First-principles data

RPBE//PBE0-D3(BJ) run on the gas-phase reaction Ir(CH2CHCH2)(CO)3 → Ir(CH2CHCH2)(CO)2 + CO (remark: not checked against measurements) finished: ΔH_rxn at 298 K = 56.2 kJ/mol
r²SCAN-D4//PBE0-D3(BJ) run on the gas-phase reaction Sc(N(CH3)2)3 → Sc(N(CH3)2)2 + N(CH3)2 (remark: not checked against measurements) finished: ΔH_rxn at 298 K = 339.1 kJ/mol